Simulation summary

- Ir-substituting Cl at the [001] symmetric tilt Σ5 (310) grain boundary in CsCl-type IrAl, solute at the most compressed Ir site of the GB, 1 atom per 0.85 nm²: DFT (r2SCAN) (remark: not checked against measurements) segregation energy from a substitutional site in bulk IrAl (negative if bound) -0.35 eV